First-principles data

Task: estimate the rev-vdW-DF2 result for Hf2MoSe3Te3 (P3m1).
Answer: volume 25 Å³/atom

Q: What does r²SCAN+D3(BJ) give for Bi$_{2}$Si$_{3}$Se$_{9}$ (P6$_{3}$/m)?
A: The volume is 30 Å³/atom.

Task: estimate the PBEsol+U result for HfCrF$_{6}$ (I4/mmm) (alternating spin-up and spin-down (001) planes) (remark: doubtful: it includes the strain energy of another functional's geometry).
Answer: energy referenced to the state obtained from a ferromagnetic (FM) initial guess 0.50 meV per Cr atom

Q: What does PET-OMAD-S+D3(BJ) (machine-learned potential) give for ordered InI$_{0.5}$Br$_{0.5}$ (C2/m)?
A: The G$_{VRH}$ is 6.94 GPa, the isotropic Young's modulus in the Voigt–Reuss–Hill (VRH) scheme is 18.98 GPa and the ν$_{VRH}$ is 0.367.

Q: What does HSEsol give for BiInAu$_{2}$ (P4/mmm) (remark: without LO-TO splitting)?
A: The highest optical phonon frequency at Γ is 118 cm^-1.

Task: estimate the WC result for CuAgCo$_{2}$ (R-3m) (FM configuration).
Answer: net magnetization 0.8 μ_B/atom

Task: estimate the DFT (PBEsol) result for Co$_{16}$MoFe (C2/m).
Answer: net magnetization 1.3 μ_B/atom

Task: estimate the hybrid DFT (HSE06) result for Al$_{5}$NiWTa (Pmm2).
Answer: lowest optical phonon frequency at Γ (imaginary shown as negative) 110.0 cm^-1

Task: estimate the hybrid DFT (HSE06) result for Ti2VMo2 (R-3m) (at 2 GPa).
Answer: theoretical energy band gap 0.0 eV

Q: What does PET-OMAD-S (machine-learned potential) give for In2AlGaS4 (P1) (remark: without LO-TO splitting)?
A: The highest optical phonon frequency at Γ is 456 cm^-1.

Q: What does DFT (PBEsol) give for TlIBr$_{6}$ (P-1)?
A: The volume is 35 Å³/atom.

Q: What does DFT (PBEsol) give for Rh$_{2}$GeAs (Pmc2$_{1}$)?
A: The lowest optical phonon frequency at Γ (imaginary shown as negative) is 100.3 cm^-1.